{"formula": "MgP₄Si₂Zn", "sg": "I4̄, no. 82", "xc": "DFT-HSE06", "lattice thermal conductivity along the a axis at room temperature from the Boltzmann transport equation with HSE06 [W/m-K]": 19.51, "HSE06-BTE κ_l ∥ b at room temperature [W/m-K]": 19.51, "lattice part of the thermal conductivity parallel to c at room temperature (Boltzmann transport theory, HSE06 hybrid DFT) [W/m-K]": 19.57, "HSE06 BTE mean free path Λ_50 at 50% thermal conductivity accumulation at room temperature [nm]": 328.7, "orientation-averaged phonon thermal conductivity at room temperature excluding phonon-isotope scattering (BTE with the HSE06 hybrid functional) [W/m-K]": 20.17, "relative weight of the four-phonon channel in the scattering of phonons that carry heat, from HSE06-based Boltzmann transport at room temperature [%]": 5.7}
{"formula": "orthorhombic LaScO3", "sg": "Pnma", "xc": "r2SCAN+rVV10", "enthalpy of formation [eV/atom]": -3.90}
{"formula": "Tm13In2", "sg": "P-1", "xc": "r2SCAN+rVV10", "compression modulus [GPa]": 49}
{"formula": "NiO₃Sn", "sg": "R3̄, no. 148", "xc": "r2SCAN+U", "ρ_calc [g/cm³]": 6.71, "formation energy ΔE_cp relative to the most competing phases [meV per atom]": 52}
{"formula": "B₂V₃", "sg": "P4/mbm, no. 127", "case": "(2 2 1) surface plane", "xc": "DFT-r2SCAN", "surface energy γ [J m-2]": 3.87}
{"formula": "ordered Hg₀.₇₅Zn₀.₂₅S", "sg": "I4̄2m, no. 121", "xc": "DFT-HSE06", "computed minimum vertical gap between the valence and conduction bands [eV]": 1.01}
{"formula": "Y4SbSe3", "sg": "I4/mmm", "xc": "DFT-PBEsol", "compression modulus [GPa]": 80}
{"formula": "BaCu₂GeS₄", "sg": "P3₁21, no. 152", "xc": "Boltzmann equation in r2SCAN", "proportion of the phonon thermal conductivity due to interband tunnelling at room temperature in r2SCAN [%]": 10.71, "max-to-min anisotropy ratio of the phonon thermal conductivity at room temperature from r²SCAN BTE calculations": 1.08, "minimum over directions of the lattice thermal conductivity κ_l at room temperature from r2SCAN Boltzmann transport [W/m-K]": 1.71, "mean relative phonon linewidth at room temperature (r2SCAN) [%]": 4.6, "κ_l,avg (300 K, phonon BTE, r2SCAN) [W/m-K]": 1.80}
{"formula": "Cu₂Te₃Ti", "sg": "C2/m, no. 12", "case": "wavelength: 850, thickness: 10", "xc": "r2SCAN+rVV10", "flat-surface solar absorptance [%]": 58, "luminous transmittance in daylight (10 nm film) [%]": 31, "hyperbolic bandwidth [eV]": 0.00, "reflectance difference between polarizations at 850 nm [points]": 5}
{"formula": "ordered Hf₀.₅Zr₁.₅C", "sg": "R3̄m, no. 166", "case": "(022̄1) surface plane", "xc": "DFT-r2SCAN", "surface energy γ [J m-2]": 2.30}
{"formula": "AlMn₆Si", "sg": "C2/m, no. 12", "case": "double counting: fixed, bands: r2scan, kelvin: 600", "xc": "r2SCAN+DMFT at 600 K with a fixed double counting", "relative change in resistivity for a tenfold reduction in the assumed scattering rate [%]": 2, "paramagnetic-state power factor at 600 K from dynamical mean-field theory [μW/(cm K²)]": 0.2, "paramagnetic-state electron thermal conductivity at 600 K from dynamical mean-field theory [W/m-K]": 9.2}
{"formula": "C49 Si₂Ti", "sg": "Cmcm, no. 63", "case": "(0 2 1) surface plane", "xc": "DFT-r2SCAN", "surface energy γ [J m-2]": 1.63}